| Crystal | Symmetry | Method | Electron effective mass m* [mₑ] |
|---|---|---|---|
| Ba2SnTe3 | P-3m1 | DFT-r2SCAN | 0.29 |